r2SCAN+rVV10//rev-vdW-DF2 run on CH2C(O)CHC(CH2)O_ad → CH2CCHC(CH2)O_ad + O_ad on PtSi (011) (Si-terminated, axes b < a < c) (remark: the same calculation in rev-vdW-DF2 missed its lab check; the barrier may be too low, as DFT didn't follow the whole path) finished: activation energy from the adsorbed reactant = 1.71 eV
HISS run on O vacancy with 2 added H atoms near the amorphous HfO2/amorphous InGa3Zn2O8 interface, 0.1 Å from interface 2 on the amorphous HfO2 side (remark: one site in one model; shallow levels aren't counted; the passivant doesn't stay bonded at the defect; includes a wider rearrangement of the stack) finished: q(E_F = E_VBM), a-InGa3Zn2O8 = 4 e, defect charge state with the Fermi level at the conduction band edge of amorphous InGa3Zn2O8 = 2 e
r2SCAN run on a-InGaZnO (In:Ga:Zn = 5:1:6), Ga atom (neighbours O at 1.85, 1.86 and 1.91 Å; H at 1.58 Å; nearest metal In at 2.99 Å; 1.58 Å from the defect) at an O vacancy holding two H (charge +1; as one H on metal and a hydroxyl; the missing O was bonded to 2 In and 1 Ga; nearest metals Ga at 1.9 Å, In at 2.4 Å, In at 2.5 Å, Zn at 3.2 Å and Zn at 3.7 Å) (remark: a learned potential made the glass; this form is never the stable one in HSE06) finished: spin-up minus spin-down s-electron count in the atomic PAW sphere = 0.012 electrons, α minus β p-electron population in the atom's PAW sphere = 0.015 electrons, d-orbital spin population in the atom's PAW sphere = 0.002 electrons
r2SCAN + a Boltzmann size-effect model run on orthorhombic Pd2B in Pnnm, single-crystalline, (101) top surface, I ∥ [010], specularity parameter p = 0 at all surfaces (remark: not checked against measurements; its bulk resistivity comes from a calculation that missed its lab check) finished: resistivity of a 5 nm wide square wire at 295 K = 24.1 uOhm cm, resistivity of a 10 nm wide square wire at 295 K = 16.1 uOhm cm, resistivity of a 20 nm wide square wire at 295 K = 12.0 uOhm cm
PBEsol ΔSCF on r2SCAN+rVV10 geometries run on pristine Mo(110), Al atom (bonded to 4 Mo of the surface) of the adsorbed product of the step AlMe* → Al* + Me* (earlier: AlMe3 monomer dissociates at its bond to Me, then the fragment gives Me to the face), adsorbate coverage of 0.89 per nm² (remark: not checked against measurements; the product may have lower forms) finished: core-level Al 2p3/2 binding-energy shift (relative to Al bonded to 3 C in gaseous AlMe3, after adding the adsorbate-free surface's work function) = -2.62 eV
HSE06 run on C substituting for O, with F added, near the a-Al2O3/a-InGaZnO4 interface, 6.3 Å from interface 2 on the amorphous InGaZnO4 side (remark: one site in one model) finished: total spin magnetisation in charge state +4 = 1 μB, largest local magnetic moment by Hirshfeld analysis, on C, charge state +4 = 0.53 μB
r2SCAN run on amorphous oxide of In and Ga in the atomic ratio 3:1, In atom (bonded to 5 O; to 6 O without the defect; 2.15 Å from the defect) at an O vacancy (charge 0; the missing O was bonded to 3 In; nearest metals In at 1.7 Å, In at 2.0 Å, In at 2.1 Å, In at 3.7 Å and In at 3.7 Å) (remark: such values missed their lab check, which had only other elements; a learned potential made the glass; the structure isn't a minimum in HSE06; it may ionize in a larger cell) finished: quadrupole coupling constant C_Q of ¹¹⁵In = -159 MHz, η_Q = 0.67
PBEsol on rescaled r2SCAN geometries run on cubic Mo3Si in Pm-3n, point defect O_i, alternative low-energy configuration, O coordinated to 1 Si and 3 Mo, 1.25 Å from the closest Si site of the defect-free lattice (remark: not checked against measurements) finished: ΔE without ZPE vs. the lowest-energy r2SCAN site (O next to 1 Si and 3 Mo) = 0.15 eV
RPBE//r2SCAN+rVV10 run on amorphous SiO2 (4.1 OH/nm²), etch step (*O)3Si(OH) + HF(g) → (*O)3SiF + H2O(g) (HF replacing OH, with a neighbouring group of the surface as the proton's relay), site with one Si atom initially bonded to four O atoms (1.59, 1.61, 1.64, 1.65 Å), 1.45 nm² surface cell (remark: not checked against measurements; one patch of a glass that a learned potential made; one site of one small amorphous model; the surface is metastable, as it has a lower form) finished: initial-state adsorption energy E_ads (negative values indicate binding) = -0.46 eV, reaction energy from the separated reactants to the separated products = -0.38 eV, reaction energy before product desorption, relative to the separated reactants = -0.24 eV, product desorption energy = -0.14 eV
harmonic transition-state theory on RPBE//rev-vdW-DF2 run on HI* + F* → HF* + I* on Ru(0001) finished: log10 of the reverse reaction rate per site in s⁻¹ at unit coverages and 300 °C = -1.2
harmonic transition-state theory on rev-vdW-DF2 run on Al(CH3)3(ads) + Ti(CH3)Cl3(ads) → Al(CH3)3Cl(ads) + Ti(CH3)Cl2(ads) on Al-terminated γ-TiAl(110) (remark: this method missed its lab check on barriers; close to its periodic image, so may depend on the cell's size; only an estimate, as no saddle converged; further bonds break past the saddle) finished: log10 of the forward rate constant in s⁻¹ at 200 °C, per site at unit coverages = -1.2, log10 of the forward rate constant in s⁻¹ at 300 °C, per site at unit coverages = 1.1, log10 of the forward rate constant in s⁻¹ at 400 °C, per site at unit coverages = 2.8, log10 of the reverse reaction rate per site in s⁻¹ at unit coverages and 300 °C = 6.2
ωB97M-V//r2SCAN+rVV10 run on β-Si3N4(0001) terminated with 6.0 NH2 and 6.0 NH groups per nm², reaction N-H* + Si(OEt)4 → N-Si(OEt)3* + EtOH (first ligand exchange), 1.50 nm² supercell (remark: not checked against measurements) finished: binding energy before reaction (negative if bound) = -0.89 eV, reaction energy from separated reactants to separated products = -0.19 eV, energy of the separated products relative to the separated reactants, at the best site found = -0.32 eV, reaction energy ΔE, separated reactants → adsorbed products (before desorption) = -0.51 eV, desorption energy of the gaseous product = 0.31 eV
RPBE//r2SCAN+rVV10 run on surface-chlorinated monoclinic HfO2(-111) (Cl coverage: 9.2 atoms/nm²), ligand transfer Cl* + HCOOH → HCOO* + HCl, which hands HCOO to a top Hf atom (originally bonded to 4 O and 3 Cl), 1.31 nm² supercell (remark: not checked against measurements; includes the strain of a crowded layer) finished: initial-state adsorption energy E_ads (negative values indicate binding) = 0.39 eV
HSE06 run on As dangling bond (back-bonds to one As, one Ga and one In) near Al2O3 on In0.5Ga0.5As(001) with an As-terminated surface, 1.3 Å from interface 2 on the In0.5Ga0.5As side, bottom As-terminated In0.5Ga0.5As(001) surface in contact with Al2O3 (remark: one site in one model; this method missed its lab check) finished: isotropic 75As hyperfine splitting constant of the atom bearing the most spin density, in the 0 charge state = 68.4 MHz
r2SCAN run on amorphous In-Zn oxide (In:Zn = 1:1), O atom (neighbours Zn at 1.93 Å (which has 4 O), Zn at 1.99 Å (4 O), Zn at 2.06 Å (4 O), In at 2.15 Å (6 O); 2.69 Å from the defect) at interstitial H (charge -1; as H on metal; nearest metals Zn at 1.7 Å, Zn at 1.8 Å, In at 2.8 Å, Zn at 2.9 Å and Zn at 3.1 Å) (remark: such values missed their lab check; a learned potential made the glass; usually not the lowest form at this charge) finished: ¹⁷O quadrupolar coupling constant C_Q = -2.78 MHz, η_Q = 0.49
optB88-vdW//rev-vdW-DF2 run on the reaction CH3OH* → CH3* + OH* on Mo/N-terminated β-Mo2N(001) (remark: not checked against measurements) finished: energy of reaction with all species adsorbed separately = -1.01 eV